Compound & Space group & System & Theory & Remark & Density of states within about 0.4 eV of the Fermi energy [states/eV per atom] \\
\hline
tetragonal In$_2$ZnY & P4/mmm & - & DFT-LDA & - & 0.384 \\
Hf2PdZnGe2 & Pmc21 & - & SOGGA & - & 0.503 \\
cubic AlAgBaH$_6$ & F-43m & Zn$_\text{Al}$ center, 1 of 4 replaced & TPSS & - & 0.090 \\
triclinic Mo$_3$TiSe$_3$Te$_5$ & P1 & S$_\text{Se}$ center (next to 1 Mo and 2 Ti), 1 of 6 replaced & rVV10 & doubtful: it relaxed to a cell whose proportions differ from the given one's by over 8% & 0.500 \\
rhombohedral Y$_8$Ge$_3$SbTe$_4$ & R-3m & N$_\text{i}^{0}$ center, 32-atom supercell & r2SCAN+SOC & - & 0.161 \\
rhombohedral IrLa$_2$Ca & R3m & Zr$_\text{La}$ center (site 1 of 2), 1 of 14 replaced & r²SCAN & - & 0.987 \\
rhombohedral ordered Ge$_{0.0625}$Si$_{0.9375}$ & R3 & - & HISS+SOC & doubtful & 0.023 \\
trigonal Cu$_2$MgCaP$_2$ & P-3m1 & P$_\text{i}^{0}$ center, 24-atom supercell & HISS & - & 0.208 \\